Task: estimate the r²SCAN result for ScPd₄Ag (space group C2/m, no. 12).
Answer: absorption of a small sphere in water (400 to 700 nm) 14 μm²/μm³ and absorption of a small sphere in water (700 to 1350 nm) 5.3 μm²/μm³

Task: estimate the r²SCAN result for La₂Au₇Al₃ (space group P2/m, no. 10).
Answer: absorption of a small sphere in water (400 to 700 nm) 25 μm²/μm³ and absorption of a small sphere in water (700 to 1350 nm) 5.2 μm²/μm³

Q: What does r²SCAN give for La₂AgAu (space group Pm, no. 6)?
A: The absorption of a small sphere in water (400 to 700 nm) is 30 μm²/μm³ and the absorption of a small sphere in water (700 to 1350 nm) is 5.5 μm²/μm³.

Q: What does r²SCAN give for Pd3CuAl (space group Cmcm)?
A: The absorption of a small sphere in water (400 to 700 nm) is 22 μm²/μm³ and the absorption of a small sphere in water (700 to 1350 nm) is 4.8 μm²/μm³.

Q: What does r²SCAN give for Mg₈NiPt₂ (space group C2/m, no. 12)?
A: The absorption of a small sphere in water (400 to 700 nm) is 19 μm²/μm³ and the absorption of a small sphere in water (700 to 1350 nm) is 3.8 μm²/μm³.

Task: estimate the r²SCAN result for Sc4Ni3Ga (space group R-3m).
Answer: absorption of a small sphere in water (400 to 700 nm) 17 μm²/μm³ and absorption of a small sphere in water (700 to 1350 nm) 12 μm²/μm³

Task: estimate the r²SCAN result for Ti6Al2O (space group Fm-3m).
Answer: absorption of a small sphere in water (400 to 700 nm) 14 μm²/μm³ and absorption of a small sphere in water (700 to 1350 nm) 5.3 μm²/μm³

Q: What does r²SCAN give for La2Zn4AlSi3 (space group P-4m2)?
A: The absorption of a small sphere in water (400 to 700 nm) is 12 μm²/μm³ and the absorption of a small sphere in water (700 to 1350 nm) is 4.7 μm²/μm³.

Q: What does r²SCAN give for Mg₅Rh₆Ge (space group Immm, no. 71)?
A: The absorption of a small sphere in water (400 to 700 nm) is 21 μm²/μm³ and the absorption of a small sphere in water (700 to 1350 nm) is 7.1 μm²/μm³.

Task: estimate the r²SCAN result for Y₆Cu₅Al (space group Cmmm, no. 65).
Answer: absorption of a small sphere in water (400 to 700 nm) 24 μm²/μm³ and absorption of a small sphere in water (700 to 1350 nm) 8.0 μm²/μm³

Task: estimate the r²SCAN result for Ba3SrPt8 (space group R3m).
Answer: absorption of a small sphere in water (400 to 700 nm) 19 μm²/μm³ and absorption of a small sphere in water (700 to 1350 nm) 4.8 μm²/μm³

Q: What does r²SCAN give for ZrSiSb (space group P4/nmm, no. 129)?
A: The absorption of a small sphere in water (400 to 700 nm) is 8.7 μm²/μm³ and the absorption of a small sphere in water (700 to 1350 nm) is 5.8 μm²/μm³.

Task: estimate the r²SCAN result for LaPdSi₂ (space group Cmcm, no. 63).
Answer: absorption of a small sphere in water (400 to 700 nm) 18 μm²/μm³ and absorption of a small sphere in water (700 to 1350 nm) 6.5 μm²/μm³

Q: What does r²SCAN give for Cu₂Zn₃Ga (space group C2/m, no. 12)?
A: The absorption of a small sphere in water (400 to 700 nm) is 11 μm²/μm³ and the absorption of a small sphere in water (700 to 1350 nm) is 3.8 μm²/μm³.

Task: estimate the r²SCAN result for Ba₂PtZn₇ (space group P-4m2, no. 115).
Answer: absorption of a small sphere in water (400 to 700 nm) 23 μm²/μm³ and absorption of a small sphere in water (700 to 1350 nm) 4.4 μm²/μm³

Task: estimate the r²SCAN result for HoTl (space group Pm-3m).
Answer: absorption of a small sphere in water (400 to 700 nm) 15 μm²/μm³ and absorption of a small sphere in water (700 to 1350 nm) 4.2 μm²/μm³